Calculated properties

monoclinic HfO2, Mo_i, charge -3, spin 1/2, about C1 symmetry, nucleus: O with 3 Hf at 2.01 to 2.14 Å, 3.1 Å from the atom with the most spin by r2SCAN on HSE06 geometries (remark: this charge is never the stable one) → quadrupolar coupling constant χ of oxygen-17 0.93 MHz, integrated spin magnetization in the atom's Voronoi volume 0.054 electrons
alpha-quartz SiO2 (#154), Pt_i, charge +1, spin 1/2, about C2 symmetry, nucleus: O with 2 Si at 1.61 to 1.62 Å, 3.28 Å from the atom with the most spin, mean of 2 alike by r2SCAN on HSE06 geometries → quadrupolar coupling constant χ of oxygen-17 -5.32 MHz, integrated spin magnetization in the atom's Voronoi volume 0.002 electrons